According to DFT-r2SCAN, the (21-30) surface of Sr2AlRhO6 in P63mc has a workfunction of 5.2 eV.
According to DFT-r2SCAN, a (101) slab of molybdenum silicide MoSi2 in #70 has a workfunction of 4.9 eV. As measured, MoSi2 (I4/mmm) has a work function of 4.73 eV.
At the DFT (LDA) level, a (001) slab of CaPt2Be2 intermetallic in #139 shows a workfunction of 2.2 eV.
At the DFT-PBEsol level, a (001) slab of Ti3O4F in #63 shows a workfunction of 3.0 eV.
At the r2SCAN+rVV10 level, a (110) slab of AuGa intermetallic in #62 shows a workfunction of 4.5 eV.
According to DFT-r2SCAN, a (2-1-16) slab of La7Y2BiP6S2 in #148 has a workfunction of 3.1 eV.
According to r2SCAN+rVV10, the (01-14) surface of Mo5Ru in P-3m1 has a workfunction of 4.3 eV.
At the DFT-r2SCAN level, the (112) surface of CaAg2Si2 in I4/mmm shows a workfunction of 4.2 eV.
At the DFT-r2SCAN level, a (112) slab of Ti2Ni2Sn intermetallic in #136 (ISPIN = 1) shows a workfunction of 4.1 eV.
According to DFT-r2SCAN, a (102) slab of MnAg3 intermetallic in #123 has a workfunction of 4.4 eV.
According to DFT-PBEsol, a (102) slab of tantalum silicide TaSi2 in #139 has a workfunction of 4.7 eV. As measured, TaSi2 (P6222) has a work function of 4.71 eV (298 K).
According to DFT-r2SCAN, a (111) slab of Hf2GeN4 in #227 has a workfunction of 3.3 eV.
According to r2SCAN+rVV10, a (010) slab of cesium neodymium copper telluride CsNdCuTe3 in #63 has a workfunction of 2.8 eV.
At the DFT-r2SCAN level, a (110) slab of lanthanum nickel nitride La2NiN2 in #139 (ISPIN = 1) shows a workfunction of 2.5 eV.
According to DFT-PBEsol, the (201) surface of PtHg in P4/mmm has a workfunction of 4.7 eV.
At the DFT-r2SCAN level, the (10-17) surface of LaZnO in R-3m shows a workfunction of 2.8 eV.
According to DFT-r2SCAN, a (301) slab of Co8Sn intermetallic in #139 has a workfunction of 4.8 eV.
At the DFT-r2SCAN level, a (100) slab of Pr2Co2Al intermetallic in #15 shows a workfunction of 2.6 eV.
At the DFT-r2SCAN level, a (01-18) slab of Ti4CN3 in #166 shows a workfunction of 3.0 eV.
According to DFT-r2SCAN, a (010) slab of cesium rubidium gold oxide Cs5Rb4AuO in #63 has a workfunction of 2.0 eV.
According to DFT-PBEsol, a (01-18) slab of Y4NiRh2Pd intermetallic in #166 (ISPIN = 1) has a workfunction of 3.4 eV.
According to r2SCAN+rVV10, a (20-1) slab of NaAu4Ga2 intermetallic in #14 has a workfunction of 4.2 eV.
At the DFT-r2SCAN level, a (210) slab of lithium calcium oxide LiCa3O in #221 shows a workfunction of 2.8 eV.
At the DFT-r2SCAN level, a (001) slab of Cr3SiB4 in #47 shows a workfunction of 4.8 eV.